DFT results

Crystal, Space group, Case, Functional, Remark, Result
a-SiO2 functionalized with OH at 4.1 groups/nm², -, "I atom (in a molecule with no bond to the surface; bonded to Si; one of 4 alike) of intact adsorbed SiI4, surface coverage 0.69 nm⁻²", r2SCAN ΔSCF on r2SCAN+rVV10 geometries, "not checked against measurements; one small patch, and a learned potential made the glass; the surface is metastable, as it has a lower form", "I 3d5/2 BE shift (reference: I attached to Si in SiI4 vapor) -0.66 eV; I 3d5/2 CLS in the initial-state approximation, relative to I bonded to Si in isolated SiI4 molecules -0.05 eV; final-state contribution to the I 3d5/2 core-level shift relative to I bonded to Si in gas-phase SiI4 -0.61 eV"
a-HfO2 functionalized with OH at 6.7 groups/nm², -, "F atom (bonded to Si, and to Hf of the surface) of intact adsorbed SiF2, surface coverage 0.84 nm⁻²", r2SCAN+rVV10, "one small patch, and a learned potential made the glass", bond distance R(F–Si) 1.72 Å; distance from adsorbate F to the bonded surface Hf atom 2.45 Å; height h above the top non-H atom of the adsorbate-free slab 0.7 Å
purple plague, #225, "self-supporting film (orientation (110), thickness 0.21 nm), thickness of 1 atomic plane", PBEsol on rescaled r2SCAN geometries, not checked against measurements, "excess energy with respect to bulk at 0 K 1.248 eV per atom; energy relative to bulk, normalised to the nominal surface area (T = 0 K) 1.18 J m-2"
F occupying the oxygen site in a-In2O3, -, "on a fourfold-coordinated O site with In neighbors at 2.10, 2.18, 2.21 and 2.22 Å in the defect-free host", r²SCAN, a learned potential made the glass; not checked against measurements; one site in one model; one of its charges may have a lower form; in a larger cell the conduction band may take its electrons; includes a lasting rearrangement of the glass, E_CBM - E(+/-) -1.22 eV